First-principles data

compound	symmetry	system	functional	remark	energy of substitution [eV]
γ-Si3N4	Fd-3m	In substituting for Si (6-fold site), 1 in 12	MACE-MPA-0 (machine-learned potential)	-	5.37
Al3Mg5	#38	zinc substituting for aluminum (Zn_Al) (site 2 of 3), 1 in 24	DFT-PBE	-	-0.08
rock-salt TaC	-	oxygen substituting for carbon (O_C), 1 in 16	SevenNet-l3i5 (machine-learned potential)	-	-1.09
MoWSe3Te	P3m1	Bi substituting for Se (site 4 of 6), 1 in 18	rev-vdW-DF2	doubtful: it includes the strain energy of another functional's geometry	2.52
pyrite-type PtSb2	-	gold substituting for platinum (Au_Pt), 1 in 8	LAK	doubtful: it includes the strain energy of another functional's geometry	1.66
MoTaS2Te2	#187	antimony substituting for tantalum (Sb_Ta), 1 in 4	SevenNet-l3i5 (machine-learned potential)	doubtful: it includes the strain energy of another functional's geometry	1.22
SiC	#156	boron substituting for carbon (B_C) (site 4 of 5), 1 in 20	SevenNet-l3i5 (machine-learned potential)	-	1.70
Ga6N5P	#8	oxygen substituting for nitrogen (O_N) (site 3 of 5), 1 in 10	DFT (r2SCAN)	-	-1.06
Heusler Ru2AlTi	#225	manganese substituting for ruthenium (Mn_Ru), 1 in 16	DFT-PBEsol	doubtful: the reference from which the result counts may be unsound	0.56
Zn2Mg3O5	#166	indium substituting for magnesium (In_Mg) (site 2 of 2), 1 in 12	DFT-PBE	-	4.70
InGaAl2O6	R3	Sn substituting for Ga, 1 in 4	PET-OMat-S (machine-learned potential)	-	1.87
InAl2N3	P3m1	Hg substituting for Al (site 1 of 4), 1 in 12	PBE+D3(BJ)	doubtful: it includes the strain energy of another functional's geometry	5.96
InI	#15	cadmium substituting for indium (Cd_In), 1 in 14	DFT (LDA)	doubtful: it includes the strain energy of another functional's geometry	0.70
TaWS2Se2	P3m1	As substituting for S (next to 3 Ta), 1 in 8	DFT (LDA)	doubtful: it includes the strain energy of another functional's geometry	2.36
Cd4Se3Te	P3m1	Al substituting for Cd (site 2 of 4), 1 in 16	BLYP+D3(BJ)	doubtful: it includes the strain energy of another functional's geometry	-0.03
Si4Ge3C	#215	indium substituting for silicon (In_Si), 1 in 16	DFT (LDA)	doubtful: it includes the strain energy of another functional's geometry	0.82
HfSn2S5Se	P3m1	P substituting for Se, 1 in 4	DFT (LDA)	doubtful: it includes the strain energy of another functional's geometry	1.66
Zr2AlC MAX phase	P63/mmc	N substituting for C, 1 in 8	DFT-PBE	doubtful: it includes the strain energy of another functional's geometry	-2.26
NbTaO5	#6	zirconium substituting for niobium (Zr_Nb), 1 in 4	DFT-PBE	-	0.04
IrBa2O4	#139	phosphorus substituting for oxygen (P_O) (next to 1 Ir), 1 in 20	DFT-PBEsol	doubtful: it includes the strain energy of another functional's geometry	4.63
SnCu4P10	#160	selenium substituting for phosphorus (Se_P) (site 1 of 4), 1 in 20	r2SCAN+rVV10	doubtful: it includes the strain energy of another functional's geometry	0.96
Al2MgO4	#160	fluorine substituting for oxygen (F_O) (site 2 of 4), 1 in 16	DFT (LDA)	doubtful: it includes the strain energy of another functional's geometry	2.95
Ru4GeSi3	R3	In substituting for Ge, 1 in 4	PET-OMAD-S+D3(BJ) (machine-learned potential)	-	1.70
GaAlAs2	P3m1	Zn substituting for Al (site 3 of 3), 1 in 9	MACE-MPA-0 (machine-learned potential)	-	0.85